First-principles data

According to r²SCAN, Mo₄TaSi₃ in C2/c has a density of states within about 0.4 eV of the Fermi level of 0.594 states/eV per atom.